compound & space group & system & method & remark & G_bal/G_bal,clean along the same crystal direction \\
\hline
TiSi2 & Fddd & free-standing 1.24 nm thick (111) film, with a the shortest axis and c the longest, 20 atomic layers, both faces Si-terminated and cut 0.28 Å above the next Si layer, with 4.4 F atoms/nm² adsorbed in an ordered layer on the top face, 300 K, current along [10-1] & RPBE on rescaled r2SCAN geometries & not checked against measurements; for the clean film: partly reconstructed from the ideal cut & 0.980 \\
Al-Sc compound Al3Sc & #221 & freestanding 0.71 nm thick membrane with (111) surface orientation, made, slab of 3 atomic layers, ordered O adlayer (3.5 atoms/nm²) on the top surface, 300 K, transport along [1-21] & PBEsol on rescaled r2SCAN geometries & not checked against measurements; for the clean film: very sensitive to the Fermi level & 1.39 \\